DFT results

compound; space group; case; theory; remark; surface formation energy [J m-2]
(11-20)-oriented SnGe surface; #194; d_slab = 6.2 Å; LDA; doubtful: it includes the strain energy of another functional's geometry; 0.70
(010)-oriented WGeSi surface; #63; d_slab = 12.1 Å; PET-MAD-S 1.6 (machine-learned potential); -; 1.65
(11-20)-oriented Li₂GeWO₆ surface; #148; d_slab = 7.6 Å; PBE; -; 0.98
(101)-oriented C16 NiZr₂ surface; #140; d_slab = 10.0 Å; PBEsol; -; 1.98
WMo2Si6; C222; (001) surface, 6.6 Å film; PET-OMAD-S (machine-learned potential); -; 1.96
(0001)-oriented In₃Cd surface; #194; d_slab = 8.1 Å; PBE; -; 0.30
MgCd2S3; Imm2; (010) surface, 18.4 Å film; PBE; doubtful: it includes the strain energy of another functional's geometry; 0.40
(110)-oriented GaAlAs₂ surface; #123; d_slab = 13.4 Å; PBE+D3(BJ); doubtful: it includes the strain energy of another functional's geometry; 0.71
Cd4HgS5; R3m; (11-20) surface, 4.1 Å film; PBEsol+D3(BJ); doubtful: it includes the strain energy of another functional's geometry; 0.59
(010)-oriented SiGeO₄ surface; #65; d_slab = 15.5 Å; PET-OMAD-S (machine-learned potential); -; 1.13
Ru2GeSi; P21; (001) surface, 9.5 Å film; MS2; doubtful: it includes the strain energy of another functional's geometry; 2.59
Ga2NP; R3m; (11-20) surface, 3.6 Å film; PBE; -; 0.34